Calculated properties

PET-OMat-S+D3(BJ) (machine-learned potential) gives trigonal Mo4SSe7 in No. 156 (under biaxial strain of -1.5% in the (0001) plane) a strain-induced change in total energy of 6.014 meV atom⁻¹ and a half-trace of the in-plane stress tensor (compression negative) of -3.381 GPa.

DFT (PBE) predicts that zinc blende GaAs (uniaxially strained by +2% along [110]) has a strain-induced change in total energy of 2.857 meV atom⁻¹ and a uniaxial stress (+ tensile, − compressive) of 1.896 GPa.

r2SCAN meta-GGA predicts that cubic Y4MgZnS8 in No. 216 (uniaxially strained by +0.75% along [111]) has a strain-induced change in total energy of 0.371 meV atom⁻¹ and a uniaxial stress (+ tensile, − compressive) of 0.665 GPa.

MACE-MPA-0+D3(BJ) (machine-learned potential) predicts that trigonal PbSiCl6 in No. 149 (shear strain of +2.25% between the [11-20] and [0001] directions) has a strain-induced change in total energy of 0.046 meV atom⁻¹ and a shear stress σs of 0.020 GPa.

MACE-MPA-0 (machine-learned potential) gives Cs2MnSnTe4 in Fddd (+1.2% uniaxial strain along [010]) a strain-induced change in total energy of 0.164 meV atom⁻¹ and a uniaxial stress (+ tensile, − compressive) of 0.098 GPa.

PET-OMat-S+D3(BJ) (machine-learned potential) predicts that Ga2In2AsSb3 in Pm (-1% biaxial strain in the (100) plane) has a strain-induced change in total energy of 1.924 meV atom⁻¹ and a half-trace of the in-plane stress tensor (compression negative) of -1.046 GPa.

MACE-MPA-0 (machine-learned potential) predicts that orthorhombic Sr2PdO3 in No. 71 (under biaxial strain of +1.5% in the (100) plane) has a strain-induced change in total energy of 5.284 meV atom⁻¹ and a half-trace of the in-plane stress tensor (compression negative) of 3.525 GPa.

DFT (PBE) gives monoclinic Sc2InAlN4 in No. 10 (uniaxially strained by +2.25% along [001]) a strain-induced change in total energy of 5.526 meV atom⁻¹ and a uniaxial stress (+ tensile, − compressive) of 6.989 GPa.

PBE+D3(BJ) gives trigonal HfTiSn3S5Se5 in No. 156 (under biaxial strain of -1.5% in the (0001) plane) a strain-induced change in total energy of 4.878 meV atom⁻¹ and a half-trace of the in-plane stress tensor (compression negative) of -2.225 GPa.

rigid-ion Morse (force field) predicts that orthorhombic Ba3Ti2SnO9 in No. 25 (uniaxially strained by +0.8% along [100]) (remark: doubtful) has a strain-induced change in total energy of 0.420 meV atom⁻¹ and a uniaxial stress (+ tensile, − compressive) of 1.256 GPa.

PET-OMAD-S (machine-learned potential) predicts that alpha-LaB3O6 (under biaxial strain of +1.2% in the (001) plane) has a strain-induced change in total energy of 0.748 meV atom⁻¹ and a half-trace of the in-plane stress tensor (compression negative) of 0.958 GPa.

DFT-LDA gives rhombohedral ReCl6 in No. 148 (uniaxially strained by -1% along [0001]) (remark: doubtful) a strain-induced change in total energy of 0.375 meV atom⁻¹ and a uniaxial stress (+ tensile, − compressive) of -0.575 GPa.

r2SCAN meta-GGA predicts that orthorhombic Ge3Si5 in No. 38 (uniaxially strained by -0.8% along [010]) has a strain-induced change in total energy of 0.695 meV atom⁻¹ and a uniaxial stress (+ tensile, − compressive) of -1.307 GPa.

PET-OMAD-S+D3(BJ) (machine-learned potential) gives Sn4S3Se5 in Cm (-1.5% biaxial strain in the (010) plane) a strain-induced change in total energy of 2.652 meV atom⁻¹ and a half-trace of the in-plane stress tensor (compression negative) of -1.294 GPa.

CHGNet 0.3.0 (machine-learned potential) predicts that a 2D form of C (biaxially strained in plane by -2.4%) has a strain-induced change in total energy of 42.67 meV atom⁻¹ and a mean normal membrane stress (tension positive) of -11.44 N/m.

PBEsol+D3 gives MgZnO2 in P3m1 (+1.5% biaxial strain in the (11-20) plane, other dimensions held) a strain-induced change in total energy of 4.444 meV atom⁻¹ and a half-trace of the in-plane stress tensor (compression negative) of 3.933 GPa.

PET-OMat-S (machine-learned potential) predicts that monoclinic SrC2N2S2 in No. 15 (-2.4% axial strain along [010] at fixed cross-section) has a strain-induced change in total energy of 1.926 meV atom⁻¹ and a uniaxial stress (+ tensile, − compressive) of -1.218 GPa.

PET-MAD-S 1.6 (machine-learned potential) gives YHf2Zr in Pmm2 (+1.2% uniaxial strain along [001]) a strain-induced change in total energy of 1.320 meV atom⁻¹ and a uniaxial stress (+ tensile, − compressive) of 1.363 GPa.

PET-OMat-S (machine-learned potential) predicts that pyrophanite (MnTiO3) in No. 148 (shear strain of +3.38% between the [1-100] and [11-20] directions) has a strain-induced change in total energy of 2.853 meV atom⁻¹ and a shear stress σs of 2.375 GPa.

DFT (PBEsol) gives orthorhombic Bi4O4TeSe in No. 65 (uniaxially strained by +1% along [010]) a strain-induced change in total energy of 0.450 meV atom⁻¹ and a uniaxial stress (+ tensile, − compressive) of 0.913 GPa.

PET-OMat-S (machine-learned potential) predicts that tetragonal Pb2ZrTiO6 in No. 87 (ε_biax = +1.6% in the (001) plane, all other strains zero) has a strain-induced change in total energy of 7.219 meV atom⁻¹ and a half-trace of the in-plane stress tensor (compression negative) of 5.175 GPa.

DFT (PBE) predicts that hexagonal Na3Sb in P63/mmc (+1.6% biaxial strain in the (0001) plane, other dimensions held) has a strain-induced change in total energy of 2.882 meV atom⁻¹ and a half-trace of the in-plane stress tensor (compression negative) of 0.873 GPa.

PET-MAD-S 1.6 (machine-learned potential) predicts that tetragonal Ga2AlP3 in No. 119 (ε_biax = -2.4% in the (001) plane, all other strains zero) has a strain-induced change in total energy of 13.88 meV atom⁻¹ and a half-trace of the in-plane stress tensor (compression negative) of -4.811 GPa.

PET-OMat-S (machine-learned potential) gives Ca2Cu6P5 in I4/mmm (+2% biaxial strain in the (001) plane, other dimensions held) a strain-induced change in total energy of 7.447 meV atom⁻¹ and a half-trace of the in-plane stress tensor (compression negative) of 3.751 GPa.